* theta-aluminum oxide, substitutional gallium on the aluminum site paired with substitutional nitrogen on the oxygen site (Ga_Al–N_O), charge -1, at a 4-fold site of O, Cs symmetry: r2SCAN N-Ga bond distance at the defect site 1.810 Å, net integrated spin magnetization 0 μ_B